Simulation summary

Task: estimate the r2SCAN+SOC result for Ca6HfS8 (Fm-3m).
Answer: spin-orbit split-off energy 0.12 eV, spin splitting of the valence band 0.00 meV, valence-band linear Rashba/Dresselhaus spin-splitting coefficient 0.00 eV Å, conduction-band split-off energy 0.093 eV and spin splitting ΔCB 0.00 meV

Task: estimate the r2SCAN+SOC result for KUO2(NO3)3 (C2/c).
Answer: spin splitting of the valence band 0.00 meV, valence-band linear Rashba/Dresselhaus spin-splitting coefficient 0.00 eV Å, spin splitting ΔCB 0.00 meV and SOC-induced spin-splitting parameter α (conduction band) 0.00 eV Å

Task: estimate the r2SCAN+rVV10 result for Ba2OBrF (P3m1).
Answer: formation energy from the elements -3.21 eV/atom

Q: What does r2SCAN give for RbZn2(HPO4)(PO4) (P-1)?
A: The rubidium 4p occupation number per atom is 6.0, the normalized first moment of the occupied Rb 4p projected density of states about the VBM is -8.28 eV, the zinc 3d occupation number per atom is 9.9, the normalized first moment of the occupied Zn 3d projected density of states about the VBM is -3.81 eV, the hydrogen 1s occupation number per atom is 0.4 and the normalized first moment of the occupied H 1s projected density of states about the VBM is -7.96 eV.

Q: What does r2SCAN+rVV10 give for TaNb2Se6 (C2/m)?
A: The mean Bader basin volume V_Bader of Ta is 13.2 Å³, the mean Bader basin volume V_Bader of Nb is 13.6 Å³ and the mean Bader basin volume V_Bader of Se is 26.5 Å³.

Task: estimate the r2SCAN result for HfMnAl2 (Cmcm).
Answer: Drude plasma energy ħΩ_p 3.21 eV, square root of the mean-square Fermi velocity 5.09 ×10⁵ m/s, electrical resistivity times electron MFP 26.2 ×10⁻¹⁶ Ω m², minimum plasma energy ħω_p 2.74 eV, largest principal plasma frequency 3.62 eV and electrical resistivity times electron mean free path (ρ·λ) for transport along the best axis 21.4 ×10⁻¹⁶ Ω m²

Q: What does r2SCAN+rVV10 give for europous bromide (EuBr2) (P-3m1)?
A: The electron effective mass m* is 0.69 m0.

Task: estimate the r2SCAN result for Ti2FeAl3 (P63/mmc).
Answer: Ti-3d N(EF) per eV per Ti atom 1.32, Fe-3d N(EF) per eV per Fe atom 0.88 and Al-3p N(EF) per eV per Al atom 0.13

Q: What does r2SCAN give for ZrAl3-type Pd3Tl (I4/mmm)?
A: The imaginary part of the interband dielectric function at 0.5 eV is 57, the imaginary part of the interband dielectric function at 0.75 eV is 74, the imaginary part of the interband dielectric function at 1 eV is 79, the imaginary part of the interband dielectric function at 1.25 eV is 47, the imaginary part of the interband dielectric function at 1.5 eV is 41 and the imaginary part of the interband dielectric function at 2 eV is 20.

Q: What does r2SCAN give for Ni4In (I4/m)?
A: The stiffness matrix element C11 is 240 GPa, the stiffness matrix element C12 is 118 GPa, the stiffness matrix element C13 is 147 GPa, the stiffness matrix element C33 is 226 GPa, the stiffness matrix element C44 is 91.9 GPa and the stiffness matrix element C66 is 55.1 GPa.

Task: estimate the r2SCAN+rVV10 shifted to the HSE06 gap result for Bi3PoCl7 (P3m1).
Answer: n(E ⊥ c) at 589 nm 2.52 and index of refraction for c-polarized light (589 nm) 2.45

Task: estimate the r2SCAN result for Mn2FeIr9 (P4/mmm) (remark: metallic, and in good metals electrons carry most of the heat).
Answer: bulk modulus divided by modulus of rigidity 1.77, vl 5.20 km s⁻¹, transverse sound velocity 2.95 km s⁻¹, average sound speed v_avg 3.28 km s⁻¹, Debye temp. 407 K and lower limit of lattice thermal conductivity 1.1 W m⁻¹ K⁻¹

Task: estimate the r2SCAN result for Mg6Ga8Al (R-3).
Answer: Drude plasma energy ħΩ_p 5.96 eV, square root of the mean-square Fermi velocity 8.49 ×10⁵ m/s, electrical resistivity times electron MFP 12.5 ×10⁻¹⁶ Ω m², minimum plasma energy ħω_p 5.84 eV, largest principal plasma frequency 6.01 eV and electrical resistivity times electron mean free path (ρ·λ) for transport along the best axis 12.3 ×10⁻¹⁶ Ω m²

Q: What does r2SCAN give for Zr2O (P312)?
A: The reflectivity (450 nm) is 50 %, the reflectivity (550 nm) is 52 %, the reflectivity (633 nm) is 54 % and the reflectivity (650 nm) is 54 %.

Task: estimate the r2SCAN result for Fe2Co3Ir4 (C2/m).
Answer: net magnetization 1.40 μB per atom

Q: What does r2SCAN+SOC give for TlThSe2Cl (P21/m)?
A: The spin splitting of the valence band is 0.00 meV, the valence-band linear Rashba/Dresselhaus spin-splitting coefficient is 0.00 eV Å, the spin splitting ΔCB is 0.00 meV and the SOC-induced spin-splitting parameter α (conduction band) is 0.00 eV Å.

Q: What does r2SCAN give for SrDySi4N7 (P63mc)?
A: The formation energy from the elements is -1.47 eV/atom.

Q: What does r2SCAN give for MgTi4Rh5 (P4/mmm)?
A: The mean net atomic charge of Mg from Bader analysis is 1.58 e, the mean net atomic charge of Ti from Bader analysis is 1.48 e and the mean net atomic charge of Rh from Bader analysis is -1.50 e.

Task: estimate the r2SCAN result for HfTi2Ni3PdAs4 (Pm).
Answer: DOS(EF) (with SOC) 0.15 per eV per atom

Task: estimate the r2SCAN result for Ca3NiC4 (C2/m).
Answer: imaginary part of the interband dielectric function at 0.5 eV 14, imaginary part of the interband dielectric function at 0.75 eV 11, imaginary part of the interband dielectric function at 1 eV 10, imaginary part of the interband dielectric function at 1.25 eV 8.9, imaginary part of the interband dielectric function at 1.5 eV 6.7 and imaginary part of the interband dielectric function at 2 eV 4.4

Task: estimate the r2SCAN result for CuZn5 (Pmma).
Answer: mean net atomic charge of Cu from Bader analysis -0.16 e and mean net atomic charge of Zn from Bader analysis 0.03 e

Q: What does r2SCAN+rVV10 give for Hg3HfO2F6 (R-3m)?
A: The size of the O NMR quadrupolar coupling CQ is 10.6 MHz, the highest ν_NQR(O) is 3.19 MHz, the EFG Vzz (F) is 1.91 ×10²¹ V/m² and the electric field gradient asymmetry η at the fluorine nucleus is 0.14.

Q: What does r2SCAN+SOC give for CsBiIn2Cl6 (R3)?
A: The spin splitting of the valence band is 14 meV, the spin splitting ΔCB is 130 meV and the SOC-induced spin-splitting parameter α (conduction band) is 0.49 eV Å.

Q: What does HSE06 give for AcAlOsO6 (P312)?
A: The computed band gap Eg is 1.55 eV.